crystal & space group & case & theory & remark & result \\
\hline
HF adsorbed on Si-terminated C54-TiSi2(111) & - & - & detailed balance with unit sticking on r2SCAN+rVV10//rev-vdW-DF2 & the same calculation in rev-vdW-DF2 missed its lab check on binding energies & log10 of the desorption rate constant in s⁻¹ (200 °C) 11.7; log10 of the desorption rate constant in s⁻¹ (300 °C) 11.9; log10 of the desorption rate constant in s⁻¹ (400 °C) 12.1 \\
a 6-atom Rh cluster on θ-TaN(0001), with a full layer of NH in the places of the next N & - & lowest heaped or upright form & DFT-PBEsol & an idealized termination & shortest Rh-Rh distance within the cluster 2.31 Å; shortest distance to a surface H atom 2.02 Å; net Bader charge on the cluster 0.24 e; net Hirshfeld spin moment on the cluster 3.9 μB; adhesion energy against the free cluster frozen in this shape (positive if bound) 3.21 eV \\
elementary step chain-C6* → CCCC* + C2* over Ru(10-15) & - & chain-C6: a chain of bare carbon atoms & RPBE//rev-vdW-DF2 & - & activation barrier from the adsorbed reactant 0.95 eV \\
beta-silicon nitride & No. 176 & gold on the silicon site (Au(Si)), charge -2, spin 1/2, about C1 symmetry, nucleus: N with 2 Si at 1.65 Å and 1 Au at 2.06 Å, 2.06 Å from the atom with the most spin & r2SCAN on HSE06 geometries & - & quadrupole coupling eQVzz/h of ¹⁴N -1.20 MHz; net spin on the atom (in its Voronoi cell) 0.067 electrons \\
P6_3mc GaN with a substitutional Mg_Ga concentration of 6.1×10²⁰ cm⁻³ (1.39% of Ga sites) & - & periodic charge-neutral doping, pristine r2SCAN lattice constants, SOC not included & LAK on r2SCAN geometries & not checked against measurements & Fermi level below the valence band edge (undoped host with as many holes in rigid bands) 0.103 eV; density of states at the Fermi level (undoped host with as many holes in rigid bands) 9.6e+21 per eV per cm³ \\
clean amorphous InGaZnO₄ surface & - & surface O atom (bonded to Ga, and to W of the adsorbate; 0.2 Å below the adsorbate-free surface's top heavy atom) beside intact adsorbed WF6, at a coverage of 0.86/nm² & r2SCAN ΔSCF on r2SCAN+rVV10 geometries & its lab check passed, but had no case like this; one small patch, and a learned potential made the glass; partly dissociated, with a bond stretched by over 18%; a bond of the surface opens & core-level O 1s binding energy (from the vacuum level of the adsorbate-free surface, calibrated to one measured line) 537.95 eV; core-level O 1s binding-energy shift (relative to the substrate's own line) 1.91 eV; initial-state part of the O 1s shift (relative to the substrate's own line) 1.54 eV; final-state (screening) part of the O 1s shift (relative to the substrate's own line) 0.37 eV \\
first transition state in the aqueous cleavage of the Si-O bond of Si(OCH3)2(CH2OC(O)(C(CH3)(=CH2)))-OCH3 by acid hydrolysis with H3O⁺ & - & 3 further explicit waters, etchant at 1 mol/L, associative path; at this point: Si-O forms and H transfer & ωB97M-V/SMD//B3LYP-D4 & - & Si-O Wiberg bond order (bond to the leaving group) 0.76; intrinsic atomic orbital charge on the central Si 1.76 e; intrinsic atomic orbital charge on the leaving O -0.75 e; Si-O Wiberg bond order (forming bond) 0.19 \\
Cu (fcc) sigma-7 (321)[-111] symmetric tilt grain boundary with S solute & - & one segregated atom for every 0.96 nm² of boundary & DFT (r2SCAN) & only its sign was checked against measurements & Rice-Wang change in the work of separation per solute atom (negative if embrittling) (solute at its most stable site on either fracture surface) -1.47 eV; change in the work of separation per area (solute at its most stable site on either fracture surface) -0.25 J/m² \\